Q: What does HSE06 hybrid DFT give for AgMgGe22O47 (space group Pm)?
A: The calculated electronic band gap is 1.4 eV.

Task: estimate the HSE06 hybrid DFT result for orthorhombic NaB9As2P8 (space group C222, No. 21).
Answer: calculated electronic band gap 1.1 eV

Task: estimate the HSE06 hybrid DFT result for orthorhombic SrZnSe2 (space group Pnma, No. 62).
Answer: calculated electronic band gap 2.6 eV

Q: What does HSE06 hybrid DFT give for hexagonal LaInAsN (space group P6_3mc, No. 186)?
A: The calculated electronic band gap is 2.0 eV.

Q: What does r2SCANh give for cubic Ni7MnO8 (space group Fm-3m, No. 225)?
A: The calculated electronic band gap is 2.6 eV.

Task: estimate the HSE06 hybrid DFT result for monoclinic ZnSc3Ga3O10 (space group P2/m, No. 10).
Answer: calculated electronic band gap 4.5 eV

Q: What does DD-RSH-CAM with spin-orbit coupling give for rhombohedral Pb5Hf4ZrO15 (space group R3m, No. 160)?
A: The calculated electronic band gap is 4.5 eV.

Q: What does HSE06 hybrid DFT give for orthorhombic niobium oxyphosphate (space group Pna2_1, No. 33)?
A: The calculated electronic band gap is 3.9 eV.

Q: What does HSE06 hybrid DFT give for trigonal K7AgV8Te8O48 (space group P-3, No. 147)?
A: The calculated electronic band gap is 2.4 eV.

Task: estimate the DD-r2SCANH with spin-orbit coupling result for spinel-type lithium molybdate.
Answer: calculated electronic band gap 7.0 eV

Task: estimate the HSE06 hybrid DFT result for monoclinic Sr2BiTaO6 (space group P2_1/c, No. 14).
Answer: calculated electronic band gap 3.5 eV

Q: What does HSE06 hybrid DFT give for Mg3ZnO4 (space group Pm-3m)?
A: The calculated electronic band gap is 4.2 eV.